PBEsol ΔSCF on r2SCAN+rVV10 geometries run on bare W(110) slab, surface W atom (bonded to 10 W, and to N of the adsorbate; 0.1 Å above the adsorbate-free surface's top heavy atom) beside intact adsorbed NF3, surface concentration Γ = 0.88 nm⁻² (remark: its lab check passed, but had no case like this; at best metastable, as a reacted form is lower) finished: W 4f7/2 binding energy (referenced to the Fermi level, calibrated to one measured line) = 31.21 eV, W 4f7/2 chemical shift referenced to the substrate's own W 4f7/2 line = -0.18 eV